MoSi₂ in I4/mmm, phosphorus interstitial (Pᵢ)
functional: DFT-PBEsol
remark: not checked against measurements; may not be converged with the cell's size
formation energy above that of the most favorable P site, at the Mo-rich extreme where the formation energy of a native defect falls to zero: 6.93 eV
formation energy above that of the most favorable P site, at the Si-rich extreme where the formation energy of a native defect falls to zero: 4.06 eV
formation energy relative to the most stable P site, at the midpoint of the chemical potential range: 5.49 eV

TiSi₂ in Cmcm, phosphorus substitutional on silicon (PSi), 4c Si position, closest atom Si at 2.51 Å
functional: DFT-r2SCAN
remark: not checked against measurements
formation energy above that of the most favorable P site, at the Ti-rich extreme where the formation energy of a native defect falls to zero: 0.16 eV
formation energy above that of the most favorable P site, at the Si-rich extreme where the formation energy of a native defect falls to zero: 0.16 eV
formation energy relative to the most stable P site, at the midpoint of the chemical potential range: 0.16 eV